DFT results

Crystal; Symmetry; System; Theory; Remark; Result
Cl3Li2Mo6P3; #6; neutral Mo-site vacancy (VMo) (site 2 of 6), 28-atom simulation cell, with respect to the elemental phases; PBEsol; doubtful: it includes the strain energy of another functional's geometry; formation energy 1.06 eV
PdS6Ta2; #12; 2D slab, layer count 2; rev-vdW-DF2; -; cleavage energy 0.46 J/m²